## Cs3NbO4 [Imm2]
DFT-PBEsol results
effective mass of electrons: 0.53 m_0

## triclinic BaSc2S4O12 [P-1]
DFT-r2SCAN results
remark: doubtful
effective mass of electrons: 1.78 m_0

## cubic KNbN2 [Fd-3m]
mBEEF results
effective mass of electrons: 0.36 m_0

## orthorhombic CS2 [Cmce], at 2 GPa
mBJ results
effective mass of electrons: 1.35 m_0